| Compound | Space group | System | Theory | Remark | Result |
|---|---|---|---|---|---|
| ZnSe | No. 160 | hole transport | r²SCAN with spin–orbit coupling | - | Seebeck coefficient S at room temperature and doping concentration 1e+18 cm⁻³ 490 μV/K; Seebeck coefficient S at room temperature and doping concentration 1e+19 cm⁻³ 299 μV/K; Seebeck coefficient S at room temperature and doping concentration 1e+20 cm⁻³ 136 μV/K; Seebeck coefficient S at room temperature and doping concentration 1e+21 cm⁻³ 37 μV/K |
| TmBi2O4I | P4/mmm | holes | hybrid DFT (HSE06) | - | Seebeck coefficient S at room temperature and doping concentration 1e+18 cm⁻³ 597 μV/K; Seebeck coefficient S at room temperature and doping concentration 1e+19 cm⁻³ 399 μV/K; Seebeck coefficient S at room temperature and doping concentration 1e+20 cm⁻³ 202 μV/K; Seebeck coefficient S at room temperature and doping concentration 1e+21 cm⁻³ 46 μV/K |
| Ag2HgGeTe2Se2 | No. 5 | hole transport | HSE06 with spin–orbit coupling | - | Seebeck coefficient S at room temperature and doping concentration 1e+18 cm⁻³ 391 μV/K; Seebeck coefficient S at room temperature and doping concentration 1e+19 cm⁻³ 216 μV/K; Seebeck coefficient S at room temperature and doping concentration 1e+20 cm⁻³ 101 μV/K; Seebeck coefficient S at room temperature and doping concentration 1e+21 cm⁻³ 53 μV/K |
| Nd2HgO4 | No. 12 | electrons in the conduction band | hybrid DFT (HSE06) | - | Seebeck coefficient S at room temperature and doping concentration 1e+18 cm⁻³ -529 μV/K; Seebeck coefficient S at room temperature and doping concentration 1e+19 cm⁻³ -333 μV/K; Seebeck coefficient S at room temperature and doping concentration 1e+20 cm⁻³ -153 μV/K; Seebeck coefficient S at room temperature and doping concentration 1e+21 cm⁻³ -31 μV/K |
| Ba5OSe4 | No. 79 | electrons in the conduction band | HSE06 with spin–orbit coupling | - | Seebeck coefficient S at room temperature and doping concentration 1e+18 cm⁻³ -495 μV/K; Seebeck coefficient S at room temperature and doping concentration 1e+19 cm⁻³ -305 μV/K; Seebeck coefficient S at room temperature and doping concentration 1e+20 cm⁻³ -145 μV/K; Seebeck coefficient S at room temperature and doping concentration 1e+21 cm⁻³ -32 μV/K |
| LaScTeO6 | No. 163 | hole transport | r²SCAN with spin–orbit coupling | - | Seebeck coefficient S at room temperature and doping concentration 1e+18 cm⁻³ 711 μV/K; Seebeck coefficient S at room temperature and doping concentration 1e+19 cm⁻³ 513 μV/K; Seebeck coefficient S at room temperature and doping concentration 1e+20 cm⁻³ 316 μV/K; Seebeck coefficient S at room temperature and doping concentration 1e+21 cm⁻³ 135 μV/K |
| scheelite-type SrCrO4 | - | hole transport | r²SCAN with spin–orbit coupling | - | Seebeck coefficient S at room temperature and doping concentration 1e+18 cm⁻³ 744 μV/K; Seebeck coefficient S at room temperature and doping concentration 1e+19 cm⁻³ 545 μV/K; Seebeck coefficient S at room temperature and doping concentration 1e+20 cm⁻³ 348 μV/K; Seebeck coefficient S at room temperature and doping concentration 1e+21 cm⁻³ 159 μV/K |
| half-Heusler ScPdSb | - | hole transport | r²SCAN with spin–orbit coupling | The undoped crystal's own electrons and holes change the coefficient by 10 μV/K or more up to 10¹⁸ per cm³ at 300 K, up to 10¹⁹ at 600 K and up to 10²⁰ at 900 K, and the second set's often at heavier doping and lower temperature too. Those values hang on the gap, and on giving electrons and holes the same relaxation time. HSE06 gives these bands a gap of 0.40 eV | Seebeck coefficient S at room temperature and doping concentration 1e+18 cm⁻³ 418 μV/K; Seebeck coefficient S at room temperature and doping concentration 1e+19 cm⁻³ 252 μV/K; Seebeck coefficient S at room temperature and doping concentration 1e+20 cm⁻³ 100 μV/K; Seebeck coefficient S at room temperature and doping concentration 1e+21 cm⁻³ 32 μV/K |
| BaPd2P4 | No. 139 | hole transport | HSE06 with spin–orbit coupling | - | Seebeck coefficient S at room temperature and doping concentration 1e+18 cm⁻³ 24 μV/K; Seebeck coefficient S at room temperature and doping concentration 1e+19 cm⁻³ 24 μV/K; Seebeck coefficient S at room temperature and doping concentration 1e+20 cm⁻³ 24 μV/K; Seebeck coefficient S at room temperature and doping concentration 1e+21 cm⁻³ 18 μV/K |
| MgCd3Se4 | No. 215 | electrons in the conduction band | r²SCAN with spin–orbit coupling | - | Seebeck coefficient S at room temperature and doping concentration 1e+18 cm⁻³ -245 μV/K; Seebeck coefficient S at room temperature and doping concentration 1e+19 cm⁻³ -89 μV/K; Seebeck coefficient S at room temperature and doping concentration 1e+20 cm⁻³ -24 μV/K |
| AuInS2 | No. 194 | electrons in the conduction band | r²SCAN with spin–orbit coupling | - | Seebeck coefficient S at room temperature and doping concentration 1e+18 cm⁻³ -311 μV/K; Seebeck coefficient S at room temperature and doping concentration 1e+19 cm⁻³ -138 μV/K; Seebeck coefficient S at room temperature and doping concentration 1e+20 cm⁻³ -79 μV/K |
| Ba5Sb2OSe | No. 123 | hole transport | HSE06 with spin–orbit coupling | - | Seebeck coefficient S at room temperature and doping concentration 1e+18 cm⁻³ 381 μV/K; Seebeck coefficient S at room temperature and doping concentration 1e+19 cm⁻³ 192 μV/K; Seebeck coefficient S at room temperature and doping concentration 1e+20 cm⁻³ 44 μV/K |
| Ag3Sn2Ge3P6 | I-43m | holes | r²SCAN with spin–orbit coupling | The undoped crystal's own electrons and holes change the coefficient by 10 μV/K or more up to 10¹⁸ per cm³ at 300 K, up to 10²⁰ at 600 K and up to 10²⁰ at 900 K, and the second set's often at heavier doping and lower temperature too. Those values, of which some even have their sign reversed, hang on the gap, and on giving electrons and holes the same relaxation time. r2SCAN usually makes a gap too narrow. HSE06 gives these bands a gap of 0.49 eV | Seebeck coefficient S at room temperature and doping concentration 1e+18 cm⁻³ 560 μV/K; Seebeck coefficient S at room temperature and doping concentration 1e+19 cm⁻³ 431 μV/K; Seebeck coefficient S at room temperature and doping concentration 1e+20 cm⁻³ 231 μV/K; Seebeck coefficient S at room temperature and doping concentration 1e+21 cm⁻³ 36 μV/K |
| ZnSnF4 | No. 2 | hole transport | r²SCAN with spin–orbit coupling | - | Seebeck coefficient S at room temperature and doping concentration 1e+18 cm⁻³ 612 μV/K; Seebeck coefficient S at room temperature and doping concentration 1e+19 cm⁻³ 415 μV/K; Seebeck coefficient S at room temperature and doping concentration 1e+20 cm⁻³ 223 μV/K; Seebeck coefficient S at room temperature and doping concentration 1e+21 cm⁻³ 63 μV/K |
| RhSnS | No. 14 | hole transport | HSE06 with spin–orbit coupling | - | Seebeck coefficient S at room temperature and doping concentration 1e+18 cm⁻³ 489 μV/K; Seebeck coefficient S at room temperature and doping concentration 1e+19 cm⁻³ 295 μV/K; Seebeck coefficient S at room temperature and doping concentration 1e+20 cm⁻³ 131 μV/K; Seebeck coefficient S at room temperature and doping concentration 1e+21 cm⁻³ 39 μV/K |
| Ag2BeSnS4 | No. 121 | hole transport | r²SCAN with spin–orbit coupling | The undoped crystal's own electrons and holes change the coefficient by 10 μV/K or more up to 10¹⁹ per cm³ at 900 K, and the second set's often at heavier doping and lower temperature too. Those values, of which some even have their sign reversed, hang on the gap, and on giving electrons and holes the same relaxation time. r2SCAN usually makes a gap too narrow. HSE06 gives these bands a gap of 1.45 eV | Seebeck coefficient S at room temperature and doping concentration 1e+18 cm⁻³ 599 μV/K; Seebeck coefficient S at room temperature and doping concentration 1e+19 cm⁻³ 403 μV/K; Seebeck coefficient S at room temperature and doping concentration 1e+20 cm⁻³ 221 μV/K; Seebeck coefficient S at room temperature and doping concentration 1e+21 cm⁻³ 88 μV/K |